DFT results

CdTe (cadmium telluride), Te monovacancy adjacent to an interstitial H atom, charge -1, C2v symmetry, local vibrational mode: the 3rd highest of 3, a bend or wag of H across its bonds to Cd and Cd; r²SCAN (remark: the cell may be too small); harmonic frequency shift on replacing the defect's hydrogen with deuterium: -140.2 cm-1; harmonic isotopic frequency ratio ω_H/ωD (D substituted for the H atom of the defect): 1.409
cubic scandium oxide, O monovacancy adjacent to an interstitial H atom, charge -1, C1 symmetry, local vibrational mode: the 2nd highest of 3; r²SCAN; harmonic frequency shift on replacing the defect's hydrogen with deuterium: -264.4 cm-1; harmonic isotopic frequency ratio ω_H/ωD (D substituted for the H atom of the defect): 1.348